According to PBEsol+DMFT, SnMoS4 [Cm] has a largest lasting moment of a d shell in the paramagnet of 0.143 μB, a largest instantaneous moment of a d shell of 1.776 μB and a mass enhancement of the quasiparticles of 1.103.